First-principles data

- Te₃Se₃ (R-3, rhombohedral): DFT (r2SCAN) formation energy per atom 0.01 eV atom⁻¹